DFT results

| crystal | symmetry | method | remark | alloy formation enthalpy from the R-3m parent compounds GeBi₂Te₄ and GeSb₂Te₄ [meV atom⁻¹] |
|---|---|---|---|---|
| Ge2BiSb3Te8 | Pm | r2SCANh | doubtful: it includes the strain energy of another functional's geometry | 0.064 |